First-principles data

SiClI2 adsorbed on Ni-terminated δ-Ni2Si(100) (axes b < a < c) by r2SCAN+rVV10//rev-vdW-DF2 (remark: the same calculation in rev-vdW-DF2 missed its lab check; a bond is so stretched that an adsorbate may be little more than its pieces; some starts fell apart, so it may be short-lived) => formation energy relative to HCl(g), SiH<sub>4</sub>(g), HI(g) and H<sub>2</sub>(g) -5.08 eV
*TaI<sub>2</sub> → *TaI + *I on TaSi<sub>2</sub>(10-12) (Si-terminated) by optB88-vdW//rev-vdW-DF2 (remark: the same calculation in rev-vdW-DF2 missed its lab check; the surface itself rearranges) => activation energy from the adsorbed reactant 0.23 eV
rupture of the Ge–H bond in GeH(GeH<sub>3</sub>)<sub>2</sub>-H (a cluster representing germanium) on reaction with OH⁻ in aqueous medium, 4 additional explicit water molecules, 1 M etchant, direct pathway without adduct formation by r2SCAN-D4/SMD//B3LYP-D4 (remark: this method missed its lab check) => G<sub>rel</sub> of the reactant complex (RC) at 25 °C, with the infinitely separated reactants set to zero 28.1 kJ/mol, ΔG of the intermediate vs. separated reactants (bond broken, new group bound to the center, 25 °C) 105.9 kJ/mol, G<sub>rel</sub> of the 2nd TS (H transfer, 25 °C, reference: reactants at infinite separation) 105.3 kJ/mol, ΔG(separated reactants → product complex) at 25 °C 14.0 kJ/mol
amorphous multicomponent oxide with In, Ga and Zn cations in a mole ratio of 2:1:1, O atom (bonded to 4 In; 3.29 Å from the defect) at an O vacancy holding one H (charge -1; as H on metal; the missing O was bonded to 3 In and 1 Ga; nearest metals In at 1.8 Å, In at 2.4 Å, Ga at 2.6 Å, In at 3.5 Å and In at 3.6 Å) by LAK on r2SCAN geometries (remark: such values missed their lab check; a learned potential made the glass; it may ionize in a larger cell; metals trap two of the electrons, and in HSE06 such forms are almost never as stable as charge +1; includes a lasting rearrangement of the glass) => oxygen-17 quadrupolar coupling C_Q 1.47 MHz
*SiCl<sub>2</sub>F<sub>2</sub> → *SiCl<sub>2</sub>F + *F on Mo<sub>3</sub>Si(110) (Si-terminated) by harmonic transition-state theory on RPBE//rev-vdW-DF2 (remark: DFT didn't follow the whole path) => 300 °C reverse rate constant per site at unit coverages, log10(k/s⁻¹) 1.9, log10 of the reactive sticking probability at 300 °C -12.0
Ti<sub>2</sub>CS MAX phase, r2SCAN-optimized geometry by PBEsol => ρ₀λ product along a (constant mean free path approximation) 26.9 ×10⁻¹⁶ Ω m², (ρ₀λ)_c, constant mean free path 34.9 ×10⁻¹⁶ Ω m², ρ<sub>0λ</sub> from the directionally averaged conductivity in the constant-mean-free-path approximation 29.1 ×10⁻¹⁶ Ω m²
Ru(0001)-p(2×2)-O (θ = 1/4, hcp sites), I atom (bonded to Si) of intact adsorbed SiH2I2, adsorbed at a surface density of 0.99 × 10¹⁴ per cm² by RPBE ΔSCF on r2SCAN+rVV10 geometries (remark: not checked against measurements; at best metastable, as a reacted form is lower; a charge-transfer final state, so the main line may lie higher) => I 3d5/2 binding energy plus the adsorbate-free surface's work function minus the 3d5/2 binding energy of I bonded to Si in gaseous SiH<sub>2</sub>I<sub>2</sub> -2.79 eV
AlSb (aluminium antimonide) (space group F-43m), As<sub>Sb</sub>, neutral charge state, defect density 1×10²⁰ cm⁻³ by HSE06 (partly with r2SCAN force constants) + T-matrix and Boltzmann transport (remark: the same calculation in r2SCAN missed its lab check) => average phonon-defect scattering rate at 0.5 THz 0.011 ns⁻¹, average phonon-defect scattering rate at 1 THz 0.23 ns⁻¹, average phonon-defect scattering rate at 1.5 THz 2.0 ns⁻¹, average phonon-defect scattering rate at 2 THz 12 ns⁻¹, average phonon-defect scattering rate at 3 THz 52 ns⁻¹
gas-phase dissociative electron attachment e⁻ + Zn(MeCp)2 → Zn(MeCp)⁻ (rearranged) + MeCp by PBE0-D3(BJ)//ωB97X-D3(BJ) (remark: not checked against measurements) => thermochemical threshold at 0 K 0.66 eV
CF<sub>2</sub>C(O)CC(CF<sub>3</sub>)O* → CC(CF<sub>3</sub>)O* + CF<sub>2</sub>CO* on Rh(211) by RPBE//rev-vdW-DF2 => activation energy from the adsorbed reactant 1.06 eV
short-circuited SrRuO<sub>3</sub>/PbTiO<sub>3</sub>/SrRuO<sub>3</sub> (001) capacitor with a tetragonal P4mm film and SrO-terminated electrodes, 17-cation-layer film, TiO<sub>2</sub> termination, SrRuO<sub>3</sub> (cubic perovskite) strained to the film lattice, abrupt monodomain model by TASK on r2SCAN+rVV10 geometries (remark: not checked against measurements; sensitive to spin; carriers spilled into the film in r2SCAN+rVV10, so barriers and fields reflect a pinned band edge, not the interface) => internal electric field along the film normal (positive along the polarization) -5.1 MV/cm
Ni (space group Fm-3m), interstitial He, ferromagnetic, most stable site, He next to 4 Ni, He taken from He gas by PBEsol on rescaled RPBE geometries (remark: not checked against measurements) => heat of solution without zero-point correction 4.60 eV, heat of solution with the ZPE correction calculated in RPBE 4.67 eV